Calculated properties

Within r2SCAN meta-GGA, the vacancy–vacancy complex (v_Ga–v_O) in beta-Ga2O3 (charge -1, on the Ga site with 4 O at 1.84 to 1.87 Å, the Ga site with 4 O at 1.84 to 1.87 Å, the O site with 3 Ga at 1.84 to 1.94 Å and the Ga site with 4 O at 1.84 to 1.87 Å, atom: Ga with 6 O at 1.88 to 2.19 Å, part of the defect) is found to have a Bader charge of Ga (ground state) of 1.96 e.

Al on Ga's site next to Sn on In's site in InGaZnO4 (P2/m) (Ga and Zn ordered in rows, charge +1, on the In site with 6 O at 2.17 to 2.23 Å) was studied in r2SCAN meta-GGA, where its Bader charge of Ga (one atom 3.7 Å from the defect's centre) equals 1.93 e, its Bader charge of In (mean over 2 atoms 3.8 Å from the defect's centre) equals 1.94 e, its Bader charge of O (one atom 3.8 Å from the defect's centre) equals -1.30 e, its Bader charge of Ga (one atom 4.1 Å from the defect's centre) equals 1.93 e and its Bader charge of Zn (mean over 2 atoms 4.8 Å from the defect's centre) equals 1.33 e.

Fluorine in an interstitial position (F_i) in wurtzite GaN (P63mc, #186) (charge +1, atom: Ga with 4 N at 1.88 to 2.44 Å and 1 F at 1.92 Å, 1.9 Å from the defect) was studied in r2SCAN meta-GGA, where its Bader charge of Ga (ground state) equals 1.68 e and its change in the Bader charge of Ga (from the perfect crystal) equals 0.07 e.

Within r2SCAN meta-GGA, the nitrogen–silicon complex (N_As–Si_As) in zincblende GaAs (F-43m, #216) (charge -1, atom: Ga with 1 N at 2.10 Å, 1 Si at 2.42 Å and 2 As at 2.54 Å, 2.1 Å from the defect) is found to have a Bader charge of Ga (ground state) of 0.68 e and a change in the Bader charge of Ga (from the perfect crystal) of 0.01 e.